Formula & Symmetry & Case & Theory & Electron effective mass [mₑ] \\
\hline
CaK2Se2 & P-3m1 & -0.8% biaxial strain in the (10-10) plane & MS0 & 0.30 \\